crystal; case; method; remark; ΔE vs. polar Pca21 film [meV per formula unit]
antipolar orthorhombic (Pbca) HfO2 with Sc on 12.5% of the cation sites and compensating vacancies on 3.12% of the O sites; clamped to the polar phase's (001) plane at -2% biaxial strain, in its own lowest orientation, one quasi-random Hf28Sc4O62 cell; r2SCAN; not checked against measurements; -41.3
monoclinic (P21/c) HfO2 with Ca on 6.25% of the cation sites and compensating vacancies on 3.12% of the O sites; clamped to the polar phase's (111) plane at +2% biaxial strain, in its own lowest orientation, one quasi-random Hf30Ca2O62 cell; LDA; not checked against measurements; 1.5
polar orthorhombic (Pca21) HfO2 with In on 6.25% of the cation sites and compensating vacancies on 1.56% of the O sites; clamped to the polar phase's (111) plane at 0% biaxial strain, in its own lowest orientation, one quasi-random Hf30In2O63 cell; r2SCAN; not checked against measurements; 0.0
antipolar orthorhombic (Pbca) ZrO2; clamped to the polar phase's (011) plane at -1% biaxial strain, in its own lowest orientation; PBEsol; not checked against measurements; -13.4
polar orthorhombic (Pca21) Hf₀.₅Zr₀.₅O₂ with Er on 6.25% of the cation sites and compensating vacancies on 1.56% of the O sites; epitaxially strained to the (001) plane of the polar phase at -2% biaxial strain, in its own lowest-energy orientation, single Hf₁₅Zr₁₅Er₂O₆₃ SQS; PBEsol; not checked against measurements; -23.5
Hf₀.₅Zr₀.₅O₂ in the polar orthorhombic Pca2_1 phase; epitaxially strained to the (011) plane of the polar phase at -1% biaxial strain, in its own lowest-energy orientation, single Hf₁₆Zr₁₆O₆₄ SQS; r2SCAN+rVV10; not checked against measurements; 0.0
monoclinic (P21/c) HfO2 with Ti on 6.25% of the cation sites; clamped to the polar phase's (001) plane at +1% biaxial strain, in its own lowest orientation, one quasi-random Hf30Ti2O64 cell; PBEsol; not checked against measurements; -59.7
charge-compensated Gd-doped tetragonal Hf₀.₅Zr₀.₅O₂ (P42/nmc) with Gd on 12.5% of cation sites and vacancies on 3.12% of O sites; epitaxially strained to the (111) plane of the polar phase at +2% biaxial strain, in its own lowest-energy orientation, single Hf₁₄Zr₁₄Gd₄O₆₂ SQS; r2SCAN; "the same calculation in r2SCAN+rVV10 missed its lab check; the polar phase is strongly distorted; the tetragonal cell is distorted, and is tetragonal only on average"; -18.3
tetragonal (P42/nmc) HfO2 with uncompensated vacancies on 3.12% of the O sites; clamped to the polar phase's (001) plane at -2% biaxial strain, in its own lowest orientation, Hf32O62 cell; r2SCAN; "the same calculation in r2SCAN+rVV10 missed its lab check; the tetragonal cell has distorted in this method"; 60.4
charge-compensated La-doped tetragonal Hf₀.₅Zr₀.₅O₂ (P42/nmc) with La on 12.5% of cation sites and vacancies on 3.12% of O sites; epitaxially strained to the (111) plane of the polar phase at 0% biaxial strain, in its own lowest-energy orientation, single Hf₁₄Zr₁₄La₄O₆₂ SQS; PBEsol; "the same calculation in r2SCAN+rVV10 missed its lab check; the tetragonal cell is distorted, and is tetragonal only on average"; -30.4
charge-compensated Nd-doped tetragonal ZrO₂ (P42/nmc) with Nd on 6.25% of cation sites and vacancies on 1.56% of O sites; epitaxially strained to the (111) plane of the polar phase at 0% biaxial strain, in its own lowest-energy orientation, single Zr₃₀Nd₂O₆₃ SQS; HSE06 on r2SCAN+rVV10 geometries; "the same calculation in r2SCAN+rVV10 missed its lab check; the tetragonal cell is distorted, and is tetragonal only on average"; 2.6
polar orthorhombic (Pca21) HfO₂ with Y on 12.5% of the cation sites and compensating vacancies on 3.12% of the O sites; epitaxially strained to the (001) plane of the polar phase at +2% biaxial strain, in its own lowest-energy orientation, single Hf₂₈Y₄O₆₂ SQS; PBEsol; not checked against measurements; -15.7
HfO₂ (T phase, P42/nmc symmetry); on a (101) polar-phase template at +3% epitaxial strain, each phase in its own minimum-energy orientation; r2SCAN; "the same calculation in r2SCAN+rVV10 missed its lab check; the tetragonal cell is distorted, and is tetragonal only on average"; 25.3
anion-doped polar o-HfO₂ with 3.12% of the anion sites occupied by N and 1.56% of the O sites vacant as charge compensation; epitaxially matched to polar-phase (111) at 0% in-plane biaxial strain, oriented to minimize its own energy, Hf₃₂O₆₁N₂ cell; PBEsol; not checked against measurements; 0.0
ferroelectric orthorhombic (Pca2_1) ZrO₂ with 1.56% uncompensated oxygen vacancies (per O site); epitaxially matched to polar-phase (001) at 0% in-plane biaxial strain, oriented to minimize its own energy, Zr₃₂O₆₃ cell; PBEsol; not checked against measurements; 0.0
HfO₂ in the tetragonal P42/nmc phase with 6.25% yttrium and 6.25% niobium substitution on the cation sublattice; epitaxially strained to the (001) plane of the polar phase at -2% biaxial strain, in its own lowest-energy orientation, single Hf₂₈Y₂Nb₂O₆₄ SQS; PBEsol; "the same calculation in r2SCAN+rVV10 missed its lab check; the tetragonal cell is distorted, and is tetragonal only on average"; 30.9